{"formula": "HfNi8", "sg": "#139", "case": "(110)-oriented surface, 10.7 Å thin film", "xc": "DFT (PBEsol)", "mean nearest-neighbour (NN) spacing [Å]": 2.431, "film thickness t from the outermost nuclear positions [Å]": 8.998, "minimum atomic pair distance r_min [Å]": 2.388}
{"formula": "HfPd2Cu", "sg": "Pmmn", "case": "(100) surface, 4.5 Å film", "xc": "DFT (r2SCAN)", "mean nearest-neighbour (NN) spacing [Å]": 2.608, "film thickness t from the outermost nuclear positions [Å]": 2.913, "minimum atomic pair distance r_min [Å]": 2.568}
{"formula": "La2CoNiO6", "sg": "#148", "case": "(11-20)-oriented surface, 8.1 Å thin film", "xc": "DFT (r2SCAN)", "mean nearest-neighbour (NN) spacing [Å]": 1.969, "film thickness t from the outermost nuclear positions [Å]": 7.490, "minimum atomic pair distance r_min [Å]": 1.756}
{"formula": "NiCu3Al", "sg": "R3m", "case": "(11-20) surface, 7.8 Å film", "xc": "DFT (PBEsol)", "mean nearest-neighbour (NN) spacing [Å]": 2.429, "film thickness t from the outermost nuclear positions [Å]": 7.193, "minimum atomic pair distance r_min [Å]": 2.305}
{"formula": "MoMnAs", "case": "(110) thin film, film thickness ~8 Å, plane indexed on the ordered lattice, Cr replacing the outermost Mn atoms", "xc": "DFT (PBEsol)", "mean nearest-neighbour (NN) spacing [Å]": 2.373, "vertical distance between the top and bottom atoms [Å]": 6.042, "nearest-neighbour distance from a substitution site to the rest of the slab [Å]": 2.415}
{"formula": "La2Sb", "sg": "#62", "case": "(100)-oriented surface, 10.3 Å thin film", "xc": "DFT (r2SCAN)", "mean nearest-neighbour (NN) spacing [Å]": 3.265, "film thickness t from the outermost nuclear positions [Å]": 9.711, "minimum atomic pair distance r_min [Å]": 3.201}
{"formula": "Au2Cu3Al2", "case": "(001) thin film, film thickness ~13 Å, plane indexed on the ordered lattice, Ga replacing the outermost Al atoms", "xc": "DFT (PBEsol)", "mean nearest-neighbour (NN) spacing [Å]": 2.557, "vertical distance between the top and bottom atoms [Å]": 11.13, "nearest-neighbour distance from a substitution site to the rest of the slab [Å]": 2.508}
{"formula": "TaIrSi", "sg": "#62", "case": "(001)-oriented surface, 7.3 Å thin film", "xc": "DFT (r2SCAN)", "mean nearest-neighbour (NN) spacing [Å]": 2.469, "film thickness t from the outermost nuclear positions [Å]": 5.762, "minimum atomic pair distance r_min [Å]": 2.348}
{"formula": "V2FePt6", "sg": "#189", "case": "(10-10)-oriented surface, 19.1 Å thin film", "xc": "DFT (r2SCAN)", "remark": "not the ground state", "mean nearest-neighbour (NN) spacing [Å]": 2.619, "film thickness t from the outermost nuclear positions [Å]": 17.54, "minimum atomic pair distance r_min [Å]": 2.539}
{"formula": "Ag2CuAl4", "sg": "#44", "case": "(010)-oriented surface, 7.7 Å thin film", "xc": "DFT (r2SCAN)", "remark": "doubtful: the cells may differ in a second way, such as a distortion that only some of them made, so their differences needn't come from the stated change", "mean nearest-neighbour (NN) spacing [Å]": 2.620, "film thickness t from the outermost nuclear positions [Å]": 8.398, "minimum atomic pair distance r_min [Å]": 2.501}
{"formula": "BaAg2BSe4", "sg": "#121", "case": "(100)-oriented surface, 17.0 Å thin film", "xc": "DFT (r2SCAN)", "mean nearest-neighbour (NN) spacing [Å]": 2.357, "film thickness t from the outermost nuclear positions [Å]": 16.27, "minimum atomic pair distance r_min [Å]": 2.049}
{"formula": "half-Heusler NbCoGe", "case": "(110)-oriented surface, 18.0 Å thin film", "xc": "DFT (r2SCAN)", "mean nearest-neighbour (NN) spacing [Å]": 2.413, "film thickness t from the outermost nuclear positions [Å]": 16.09, "minimum atomic pair distance r_min [Å]": 2.329}
{"formula": "YScCu", "case": "(110) thin film, film thickness ~12 Å, plane indexed on the ordered lattice, Zn replacing the outermost Cu atoms", "xc": "DFT (PBEsol)", "mean nearest-neighbour (NN) spacing [Å]": 2.797, "vertical distance between the top and bottom atoms [Å]": 9.407, "nearest-neighbour distance from a substitution site to the rest of the slab [Å]": 2.795}
{"formula": "Li3CeSb2", "sg": "#164", "case": "(10-10)-oriented surface, 15.7 Å thin film", "xc": "DFT (PBEsol)", "mean nearest-neighbour (NN) spacing [Å]": 2.781, "film thickness t from the outermost nuclear positions [Å]": 14.71, "minimum atomic pair distance r_min [Å]": 2.660}
{"formula": "Fe3B4", "sg": "Immm", "case": "(010) surface, 5.9 Å film", "xc": "DFT (PBEsol)", "mean nearest-neighbour (NN) spacing [Å]": 1.864, "film thickness t from the outermost nuclear positions [Å]": 4.636, "minimum atomic pair distance r_min [Å]": 1.662}
{"formula": "Ba2Au2Sn", "sg": "#71", "case": "(100)-oriented surface, 7.1 Å thin film", "xc": "DFT (r2SCAN)", "mean nearest-neighbour (NN) spacing [Å]": 3.010, "film thickness t from the outermost nuclear positions [Å]": 4.928, "minimum atomic pair distance r_min [Å]": 2.743}